Calculated properties

According to HSE06+D3, MgGe4Se2 (space group R-3m) has a volume of 23 Å³/atom.